Calculated properties

Crystal; Symmetry; Theory; Result
C13H18ClNO2; P-1; r2SCAN+SOC; "valence-band spin splitting Δ_v 0.00 meV; spin-splitting coefficient α_VB 0.00 eV Å; conduction-band spin splitting 0.00 meV; spin-splitting parameter α of the conduction band 0.00 eV Å"
C10H8Br2CdN2; C2/c; r2SCAN+rVV10; "nitrogen 2p occupation number per atom 3.6; N 2p-band center vs. VBM (occupied states) -4.14 eV; hydrogen 1s occupation number per atom 0.7; H 1s-band center vs. VBM (occupied states) -5.75 eV; cadmium 4d occupation number per atom 10; Cd 4d-band center vs. VBM (occupied states) -6.49 eV"
BeBrCl; Ima2; HSE06 hybrid DFT; computed band-gap energy 7.0 eV
monoclinic LiAgCuF₆; C2/c; r2SCAN meta-GGA; computed band-gap energy 0.8 eV